Simulation summary

Calculations on CoAl3 (space group Pm-3m, #221) with EAM (force field) yield a bulk modulus of 79 GPa.

As measured, NiO (R-3m) has a bulk modulus of 170.99 GPa (trigonal, single crystal, 296 K, isothermal, Hill average, ultrasonic pulse). With MACE-MPA-0 (machine-learned potential), we obtain for NiO (space group R-3m, #166) a bulk modulus of 199 GPa.

With PET-OMat-S (machine-learned potential), we obtain for Hf5Al2C3 (space group R-3m) a bulk modulus of 148 GPa.

Calculations on ThGa (space group Cmcm, #63) (on the lattice of ThAl) with PBEsol yield a bulk modulus of 71 GPa.